DFT results

## Ir (Fm-3m), under a constant hydrostatic pressure of 4 GPa, in tension along [100], other stresses relaxed, stress and strain counted from the hydrostatic state
r²SCAN results
remark: not checked against measurements; approximate; only a few wavevectors were tested
ideal strength (true stress, limited by phonon instability): 43.3 GPa
tensile ε_eng at instability onset: 11.1 %

## NTi (Fm-3m), sheared along [001] on (110), cell otherwise free to relax
r²SCAN results
remark: not checked against measurements; approximate; only a few wavevectors were tested
ideal strength (true stress, limited by phonon instability): 52.8 GPa
engineering shear strain γ at first instability: 28.9 %

## Si2W (I4/mmm), C11b-type structure, tensile axis [100], uniaxial stress state
r²SCAN results
remark: not checked against measurements; approximate; only a few wavevectors were tested
ideal strength (true stress, limited by phonon instability): 38.3 GPa
tensile ε_eng at instability onset: 13.5 %

## Al (Fm-3m), uniaxial deformation normal to the (110) planes, Poisson effect suppressed
r²SCAN results
remark: not checked against measurements; approximate; only a few wavevectors were tested
ideal strength (true stress, limited by phonon instability): 10.9 GPa
tensile ε_eng at instability onset: 15.6 %